Q: What does r²SCAN give for Zr4AlN2 (Cmcm)?
A: The (ρλ)_max (worst transport axis) is 45.0 ×10⁻¹⁶ Ω m².

Task: estimate the r²SCAN+rVV10 result for KBaAuS2 (P2/c).
Answer: energy above the convex hull 44 meV atom⁻¹, atomization energy per atom 4.06 eV/atom, ρ_calc 4.96 g cm⁻³ and ΔE_f with SOC -1.434 eV/atom

Q: What does r²SCAN give for CuAuS4 (P2/c)?
A: The elastic constant C44 is 31.5 GPa, the elastic constant C55 is 45.3 GPa, the elastic constant C66 is 35.0 GPa, the elastic constant C15 is -6.2 GPa, the elastic constant C25 is -2.3 GPa and the elastic constant C35 is 13.3 GPa.

Task: estimate the r²SCAN result for Y3As2Se (Immm).
Answer: formation energy per atom -1.95 eV/atom